Crystal & Space group & Functional & Result \\
\hline
HfRhPtIn & I-4m2 & r2SCAN meta-GGA & number of electrons in occupied 5d states per Hf atom 2.9; Hf 5d-band center vs. EF (occupied states) -3.41 eV; number of electrons in occupied 4d states per Rh atom 8.4; Rh 4d-band center vs. EF (occupied states) -2.91 eV; number of electrons in occupied 5d states per Pt atom 8.9; Pt 5d-band center vs. EF (occupied states) -4.26 eV \\
A-site-ordered perovskite CeCu3Fe4O12 & - & r2SCAN+U & number of electrons in occupied 3d states per Fe atom 5.7; Fe 3d-band center vs. EF (occupied states) -6.28 eV; number of electrons in occupied 2p states per O atom 5.0; O 2p-band center vs. EF (occupied states) -3.85 eV \\
TiCu5 & Cmmm & r2SCAN meta-GGA & number of electrons in occupied 3d states per Ti atom 3.0; Ti 3d-band center vs. EF (occupied states) -2.29 eV; number of electrons in occupied 3d states per Cu atom 9.7; Cu 3d-band center vs. EF (occupied states) -3.32 eV \\
HgSn2As2 & R-3m & r2SCAN+rVV10 & number of electrons in occupied 5d states per Hg atom 9.9; Hg 5d-band center vs. EF (occupied states) -7.14 eV; number of electrons in occupied 5s states per Sn atom 1.5; Sn 5s-band center vs. EF (occupied states) -7.02 eV; number of electrons in occupied 5p states per Sn atom 2.5; Sn 5p-band center vs. EF (occupied states) -3.43 eV \\
BaSrPuO6 & P312 & r2SCAN meta-GGA & number of electrons in occupied 5p states per Ba atom 5.9; occupied Ba 5p band centre relative to the VBM -10.53 eV; number of electrons in occupied 6d states per Pu atom 1.7; occupied Pu 6d band centre relative to the VBM -3.10 eV; number of electrons in occupied 5f states per Pu atom 4.7; occupied Pu 5f band centre relative to the VBM -2.16 eV \\
BaPd2As & I41/amd & r2SCAN+rVV10 & number of electrons in occupied 5p states per Ba atom 6.0; Ba 5p-band center vs. EF (occupied states) -13.70 eV; number of electrons in occupied 4d states per Pd atom 9.4; Pd 4d-band center vs. EF (occupied states) -2.71 eV; number of electrons in occupied 4s states per As atom 1.6; As 4s-band center vs. EF (occupied states) -11.10 eV \\
Cs4HgCl6 & P4/mnc & r2SCAN+rVV10 & number of electrons in occupied 5p states per Cs atom 6.0; occupied Cs 5p band centre relative to the VBM -6.05 eV; number of electrons in occupied 5d states per Hg atom 9.9; occupied Hg 5d band centre relative to the VBM -5.23 eV; number of electrons in occupied 3p states per Cl atom 5.7; occupied Cl 3p band centre relative to the VBM -0.85 eV \\
PdGeTe4 & P2/m & r2SCAN+rVV10 & number of electrons in occupied 4d states per Pd atom 9.1; Pd 4d-band center vs. EF (occupied states) -3.80 eV; number of electrons in occupied 4s states per Ge atom 1.7; Ge 4s-band center vs. EF (occupied states) -8.33 eV; number of electrons in occupied 4p states per Ge atom 2.5; number of electrons in occupied 5s states per Te atom 1.9 \\
Y2Ni16Zn & R3m & r2SCAN meta-GGA & number of electrons in occupied 4d states per Y atom 2.3; Y 4d-band center vs. EF (occupied states) -2.88 eV; number of electrons in occupied 3d states per Ni atom 8.9; Ni 3d-band center vs. EF (occupied states) -2.10 eV; number of electrons in occupied 3d states per Zn atom 10; Zn 3d-band center vs. EF (occupied states) -7.48 eV \\
CaCuAgGe2 & I-4m2 & r2SCAN meta-GGA & number of electrons in occupied 3d states per Cu atom 9.8; Cu 3d-band center vs. EF (occupied states) -3.00 eV; number of electrons in occupied 4d states per Ag atom 9.8; Ag 4d-band center vs. EF (occupied states) -5.47 eV; number of electrons in occupied 4s states per Ge atom 1.5; Ge 4s-band center vs. EF (occupied states) -8.82 eV \\
CaRu2Ga3 & Cmcm & r2SCAN meta-GGA & number of electrons in occupied 4d states per Ru atom 7.6; Ru 4d-band center vs. EF (occupied states) -2.10 eV; number of electrons in occupied 4s states per Ga atom 1.1; Ga 4s-band center vs. EF (occupied states) -6.82 eV; number of electrons in occupied 4p states per Ga atom 2.2; Ga 4p-band center vs. EF (occupied states) -3.18 eV \\
Li2US3 & C2/m & r2SCAN meta-GGA & number of electrons in occupied 6d states per U atom 2.4; number of electrons in occupied 5f states per U atom 2.9; U 5f-band center vs. EF (occupied states) -1.23 eV; number of electrons in occupied 3p states per S atom 4.7; S 3p-band center vs. EF (occupied states) -3.28 eV \\
RbBi3S5 & Pnma & r2SCAN+rVV10 & number of electrons in occupied 4p states per Rb atom 6.0; occupied Rb 4p band centre relative to the VBM -10.43 eV; number of electrons in occupied 6s states per Bi atom 2.0; occupied Bi 6s band centre relative to the VBM -9.81 eV; number of electrons in occupied 6p states per Bi atom 2.2; number of electrons in occupied 3p states per S atom 4.8 \\
Pd2Pt8In & C2/m & r2SCAN meta-GGA & number of electrons in occupied 4d states per Pd atom 9.2; Pd 4d-band center vs. EF (occupied states) -2.70 eV; number of electrons in occupied 5d states per Pt atom 9.0; Pt 5d-band center vs. EF (occupied states) -3.22 eV; number of electrons in occupied 5s states per In atom 1.1; In 5s-band center vs. EF (occupied states) -7.24 eV \\
SrRh2SnP & P4/nmm & r2SCAN meta-GGA & number of electrons in occupied 4d states per Rh atom 8.5; Rh 4d-band center vs. EF (occupied states) -2.76 eV; number of electrons in occupied 5s states per Sn atom 1.4; Sn 5s-band center vs. EF (occupied states) -7.95 eV; number of electrons in occupied 5p states per Sn atom 2.8; Sn 5p-band center vs. EF (occupied states) -3.47 eV \\
BaAu11Ga & C2/m & r2SCAN meta-GGA & number of electrons in occupied 4p states per Ga atom 2.6; Ga 4p-band center vs. EF (occupied states) -4.08 eV \\
CuAu2Zn & I-4m2 & r2SCAN meta-GGA & number of electrons in occupied 3d states per Cu atom 9.8; Cu 3d-band center vs. EF (occupied states) -2.65 eV; number of electrons in occupied 5d states per Au atom 9.8; Au 5d-band center vs. EF (occupied states) -4.96 eV; number of electrons in occupied 3d states per Zn atom 10; Zn 3d-band center vs. EF (occupied states) -7.76 eV \\
AgCuCl6 & P-1 & r2SCAN+rVV10 & number of electrons in occupied 4d states per Ag atom 9.5; occupied Ag 4d band centre relative to the VBM -3.46 eV; number of electrons in occupied 3d states per Cu atom 9.4; occupied Cu 3d band centre relative to the VBM -2.33 eV; number of electrons in occupied 3p states per Cl atom 5.3; occupied Cl 3p band centre relative to the VBM -2.89 eV \\
KPaO2Se & P4mm & r2SCAN meta-GGA & number of electrons in occupied 2p states per O atom 4.6; occupied O 2p band centre relative to the VBM -3.21 eV; number of electrons in occupied 4p states per Se atom 4.7; occupied Se 4p band centre relative to the VBM -0.90 eV \\
Li8CeSe6 & R-3 & r2SCAN meta-GGA & number of electrons in occupied 5d states per Ce atom 2.2; number of electrons in occupied 4f states per Ce atom 1.0; occupied Ce 4f band centre relative to the VBM -0.55 eV; number of electrons in occupied 4p states per Se atom 5.1; occupied Se 4p band centre relative to the VBM -1.23 eV \\
Tl2ThBr6 & P2_1/c & r2SCAN+rVV10 & number of electrons in occupied 4p states per Br atom 5.3; occupied Br 4p band centre relative to the VBM -1.38 eV \\
La7Ru2Ag2 & Cmmm & r2SCAN meta-GGA & number of electrons in occupied 4d states per Ag atom 9.8; Ag 4d-band center vs. EF (occupied states) -4.84 eV \\
La3Mn2Sb3O14 & R-3m & r2SCAN+U & number of electrons in occupied 5s states per Sb atom 0.7; occupied Sb 5s band centre relative to the VBM -9.34 eV; number of electrons in occupied 5p states per Sb atom 1.1; occupied Sb 5p band centre relative to the VBM -6.00 eV; number of electrons in occupied 2p states per O atom 5.0; occupied O 2p band centre relative to the VBM -3.60 eV \\
MnP2O7 & P21/c & r2SCAN+U & number of electrons in occupied 3d states per Mn atom 4.7; occupied Mn 3d band centre relative to the VBM -4.04 eV; number of electrons in occupied 3p states per P atom 1.1; occupied P 3p band centre relative to the VBM -5.27 eV; number of electrons in occupied 2p states per O atom 5.0; occupied O 2p band centre relative to the VBM -2.88 eV \\
Ta4Ir5Zn & P4/mmm & r2SCAN meta-GGA & number of electrons in occupied 5d states per Ta atom 3.9; Ta 5d-band center vs. EF (occupied states) -3.07 eV; number of electrons in occupied 5d states per Ir atom 8.0; Ir 5d-band center vs. EF (occupied states) -3.32 eV; number of electrons in occupied 3d states per Zn atom 10; Zn 3d-band center vs. EF (occupied states) -7.14 eV \\
CsRbGeO2S & C2/m & r2SCAN meta-GGA & number of electrons in occupied 4p states per Ge atom 1.4; occupied Ge 4p band centre relative to the VBM -4.61 eV; number of electrons in occupied 2p states per O atom 5.1; occupied O 2p band centre relative to the VBM -2.28 eV; number of electrons in occupied 3p states per S atom 5.0; occupied S 3p band centre relative to the VBM -0.95 eV \\
K2Sn(SO4)2 & R-3m & r2SCAN meta-GGA & number of electrons in occupied 3p states per K atom 6.0; occupied K 3p band centre relative to the VBM -11.74 eV; number of electrons in occupied 5s states per Sn atom 1.9; occupied Sn 5s band centre relative to the VBM -3.43 eV; number of electrons in occupied 5p states per Sn atom 0.8; occupied Sn 5p band centre relative to the VBM -4.48 eV \\
Na4CuPoO6 & C2/c & r2SCAN+U & number of electrons in occupied 3d states per Cu atom 9.2; occupied Cu 3d band centre relative to the VBM -3.38 eV; number of electrons in occupied 6p states per Po atom 1.4; occupied Po 6p band centre relative to the VBM -4.67 eV; number of electrons in occupied 2p states per O atom 5.1; occupied O 2p band centre relative to the VBM -2.16 eV \\
PrTl & Pm-3m & r2SCAN meta-GGA & number of electrons in occupied 5d states per Pr atom 2.2; Pr 5d-band center vs. EF (occupied states) -1.67 eV; number of electrons in occupied 6s states per Tl atom 1.4; Tl 6s-band center vs. EF (occupied states) -6.70 eV; number of electrons in occupied 6p states per Tl atom 2.0; Tl 6p-band center vs. EF (occupied states) -1.52 eV \\
Mg2ZnO3 & Cc & r2SCAN meta-GGA & number of electrons in occupied 3d states per Zn atom 9.9; occupied Zn 3d band centre relative to the VBM -3.99 eV; number of electrons in occupied 2p states per O atom 5.5; occupied O 2p band centre relative to the VBM -1.85 eV \\
MgMnTeO6 & P-31c & r2SCAN+U & number of electrons in occupied 3d states per Mn atom 4.8; occupied Mn 3d band centre relative to the VBM -3.77 eV; number of electrons in occupied 5s states per Te atom 0.7; occupied Te 5s band centre relative to the VBM -9.35 eV; number of electrons in occupied 5p states per Te atom 1.2; occupied Te 5p band centre relative to the VBM -5.44 eV \\
K2MgWO2(PO4)2 & P1 & r2SCAN meta-GGA & number of electrons in occupied 3p states per K atom 6.0; occupied K 3p band centre relative to the VBM -11.20 eV; number of electrons in occupied 5d states per W atom 3.1; occupied W 5d band centre relative to the VBM -4.44 eV; number of electrons in occupied 3p states per P atom 1.1; occupied P 3p band centre relative to the VBM -4.77 eV \\